## Sn2HfGeO8 (P-4m2), neutral O monovacancy (next to 1 Ge and 2 Sn), 24-atom cell
DFT-HSE06 results
theoretical width of the largest electronic gap close to EF: 2.122 eV
theoretical ε(lowest unoccupied) − ε(highest occupied): 2.122 eV

## CuPt3Co2 (P4/mmm), (101) face, 5.2 Å film
EAM (force field) results
surface energy σ: 2.55 J/m²